tetragonal NiCoTeO6 (space group #102) by r²SCAN+U -> Te 5p orbital occupancy per atom 1.2, normalized first moment of the occupied Te 5p projected density of states about the VBM -6.19 eV, O 2p orbital occupancy per atom 5.0, normalized first moment of the occupied O 2p projected density of states about the VBM -3.46 eV
monoclinic La3Au8Sn3 (space group #12) by r2SCAN -> Sn 5s orbital occupancy per atom 1.5, centroid of the occupied Sn 5s PDOS (EF = 0) -7.74 eV, Sn 5p orbital occupancy per atom 3.0, centroid of the occupied Sn 5p PDOS (EF = 0) -3.23 eV
(NH4)2Cu2P6O18·8H2O (space group P-1) by r²SCAN+U+rVV10 -> P 3p orbital occupancy per atom 1.2, normalized first moment of the occupied P 3p projected density of states about the VBM -6.01 eV, O 2p orbital occupancy per atom 5.0, normalized first moment of the occupied O 2p projected density of states about the VBM -3.54 eV
tetragonal VAu8 (space group #139) by r2SCAN -> V 3d orbital occupancy per atom 3.8, centroid of the occupied V 3d PDOS (EF = 0) -1.40 eV, Au 5d orbital occupancy per atom 9.7, centroid of the occupied Au 5d PDOS (EF = 0) -4.40 eV
trigonal LaHfNbO6 (space group #163) by r2SCAN -> La 5d orbital occupancy per atom 1.0, normalized first moment of the occupied La 5d projected density of states about the VBM -2.46 eV, La 4f orbital occupancy per atom 0.2, normalized first moment of the occupied La 4f projected density of states about the VBM -1.39 eV, Hf 5d orbital occupancy per atom 1.7, normalized first moment of the occupied Hf 5d projected density of states about the VBM -2.80 eV
Pt3CuAs8 (space group R-3) by r2SCAN -> Pt 5d orbital occupancy per atom 8.7, centroid of the occupied Pt 5d PDOS (EF = 0) -4.42 eV, Cu 3d orbital occupancy per atom 9.5, centroid of the occupied Cu 3d PDOS (EF = 0) -4.00 eV, As 4s orbital occupancy per atom 1.7, centroid of the occupied As 4s PDOS (EF = 0) -11.30 eV
rhombohedral ScInF6 (space group #148) by r2SCAN -> F 2p orbital occupancy per atom 5.6, normalized first moment of the occupied F 2p projected density of states about the VBM -1.02 eV
cubic TiVMoCo (space group #216) by r2SCAN -> Ti 3d orbital occupancy per atom 2.9, centroid of the occupied Ti 3d PDOS (EF = 0) -2.13 eV, V 3d orbital occupancy per atom 3.8, centroid of the occupied V 3d PDOS (EF = 0) -2.01 eV, Mo 4d orbital occupancy per atom 5.6, centroid of the occupied Mo 4d PDOS (EF = 0) -2.20 eV
rhombohedral Rb3La3PuSe8 (space group #166) by r²SCAN+rVV10 -> Pu 5f orbital occupancy per atom 5.0, normalized first moment of the occupied Pu 5f projected density of states about the VBM -1.15 eV, Se 4p orbital occupancy per atom 4.8, normalized first moment of the occupied Se 4p projected density of states about the VBM -1.30 eV
NaTl3MnCl6 (space group R-3c) by r²SCAN+U+rVV10 -> Tl 6s orbital occupancy per atom 1.9, normalized first moment of the occupied Tl 6s projected density of states about the VBM -3.17 eV, Tl 6p orbital occupancy per atom 0.8, Mn 3d orbital occupancy per atom 5.2, normalized first moment of the occupied Mn 3d projected density of states about the VBM -2.78 eV, Cl 3p orbital occupancy per atom 5.6
trigonal RbKTeO3 (space group #147) by r2SCAN -> Rb 4p orbital occupancy per atom 6.0, normalized first moment of the occupied Rb 4p projected density of states about the VBM -9.24 eV, K 3p orbital occupancy per atom 6.0, normalized first moment of the occupied K 3p projected density of states about the VBM -11.48 eV, Te 5s orbital occupancy per atom 1.2, normalized first moment of the occupied Te 5s projected density of states about the VBM -7.85 eV
orthorhombic La4As2P (space group #63) by r²SCAN+rVV10 -> La 5d orbital occupancy per atom 2.1, La 4f orbital occupancy per atom 0.1, centroid of the occupied La 4f PDOS (EF = 0) -2.02 eV, As 4s orbital occupancy per atom 1.4, centroid of the occupied As 4s PDOS (EF = 0) -10.47 eV, As 4p orbital occupancy per atom 3.6
ScZrSi (space group P-62m) by r2SCAN -> Sc 3d orbital occupancy per atom 1.9, centroid of the occupied Sc 3d PDOS (EF = 0) -1.39 eV, Zr 4d orbital occupancy per atom 3.1, centroid of the occupied Zr 4d PDOS (EF = 0) -1.37 eV, Si 3p orbital occupancy per atom 3.2, centroid of the occupied Si 3p PDOS (EF = 0) -2.40 eV
tetragonal Ba2Pd3ZnGa4 (space group #115) by r2SCAN -> Ba 5p orbital occupancy per atom 5.9, centroid of the occupied Ba 5p PDOS (EF = 0) -13.39 eV, Pd 4d orbital occupancy per atom 9.4, centroid of the occupied Pd 4d PDOS (EF = 0) -3.19 eV, Zn 3d orbital occupancy per atom 10, centroid of the occupied Zn 3d PDOS (EF = 0) -7.46 eV
tetragonal LaRhIrGe2 (space group #119) by r2SCAN -> Ir 5d orbital occupancy per atom 8.0, centroid of the occupied Ir 5d PDOS (EF = 0) -3.37 eV, Ge 4s orbital occupancy per atom 1.3, centroid of the occupied Ge 4s PDOS (EF = 0) -9.62 eV, Ge 4p orbital occupancy per atom 2.7, centroid of the occupied Ge 4p PDOS (EF = 0) -3.95 eV
tetragonal SrLaSe2 (space group #123) by r²SCAN+rVV10 -> La 5d orbital occupancy per atom 2.2, La 4f orbital occupancy per atom 0.2, centroid of the occupied La 4f PDOS (EF = 0) -2.66 eV, Se 4p orbital occupancy per atom 4.9, centroid of the occupied Se 4p PDOS (EF = 0) -4.26 eV
RbTiVBr6 (space group C2/c) by r²SCAN+U+rVV10 -> Rb 4p orbital occupancy per atom 6.0, normalized first moment of the occupied Rb 4p projected density of states about the VBM -10.67 eV, Ti 3d orbital occupancy per atom 2.4, normalized first moment of the occupied Ti 3d projected density of states about the VBM -2.54 eV, V 3d orbital occupancy per atom 3.7, normalized first moment of the occupied V 3d projected density of states about the VBM -0.79 eV
monoclinic HgMoO4 (space group #15) by r2SCAN -> Hg 5d orbital occupancy per atom 9.7, normalized first moment of the occupied Hg 5d projected density of states about the VBM -4.89 eV, Mo 4d orbital occupancy per atom 3.4, normalized first moment of the occupied Mo 4d projected density of states about the VBM -4.03 eV, O 2p orbital occupancy per atom 4.8, normalized first moment of the occupied O 2p projected density of states about the VBM -2.56 eV
SrLa3Co8P8 (space group P4/mmm) by r2SCAN -> La 5d orbital occupancy per atom 2.2, La 4f orbital occupancy per atom 0.2, centroid of the occupied La 4f PDOS (EF = 0) -1.92 eV, Co 3d orbital occupancy per atom 8.0, centroid of the occupied Co 3d PDOS (EF = 0) -2.30 eV, P 3p orbital occupancy per atom 3.7
tetragonal Ba2SrPt2 (space group #127) by r2SCAN -> Ba 5p orbital occupancy per atom 6.0, centroid of the occupied Ba 5p PDOS (EF = 0) -13.72 eV, Pt 5d orbital occupancy per atom 9.6, centroid of the occupied Pt 5d PDOS (EF = 0) -2.47 eV
monoclinic CsGa(SeO3)2 (space group #12) by r2SCAN -> Se 4p orbital occupancy per atom 2.1, normalized first moment of the occupied Se 4p projected density of states about the VBM -4.50 eV, O 2p orbital occupancy per atom 4.9, normalized first moment of the occupied O 2p projected density of states about the VBM -2.31 eV
BaAg4Al6 (space group P-6m2) by r2SCAN -> Ba 5p orbital occupancy per atom 5.9, centroid of the occupied Ba 5p PDOS (EF = 0) -13.50 eV, Ag 4d orbital occupancy per atom 9.7, centroid of the occupied Ag 4d PDOS (EF = 0) -5.92 eV, Al 3p orbital occupancy per atom 2.4, centroid of the occupied Al 3p PDOS (EF = 0) -3.52 eV
C8H6N2O (space group P21/c) by r²SCAN+rVV10 -> N 2p orbital occupancy per atom 3.5, normalized first moment of the occupied N 2p projected density of states about the VBM -5.00 eV
hexagonal LaRhS (space group #187) by r2SCAN -> S 3p orbital occupancy per atom 4.4, centroid of the occupied S 3p PDOS (EF = 0) -5.06 eV